DFT results

trigonal Au3In2 [P-3m1], -0.8% biaxial strain parallel to (10-10)
functional: TM
calculated band gap: 0.0 eV

cubic MnFe2Si [Fm-3m], +2% biaxial strain parallel to (001)
functional: HSE06
calculated band gap: 0.0 eV